Calculated properties

crystal; symmetry; theory; lowest optical phonon at Γ (negative if imaginary) by r2SCAN [cm⁻¹]; highest phonon at Γ without the LO shift by r2SCAN [cm⁻¹]; lowest phonon among the waves that double the cell (negative if imaginary) by r2SCAN [cm⁻¹]; top of the phonon spectrum by r2SCAN [cm⁻¹]
Cs4BSe2I3; P4/mmm, No. 123; r2SCAN, harmonic; 9; 1196; -3; 1207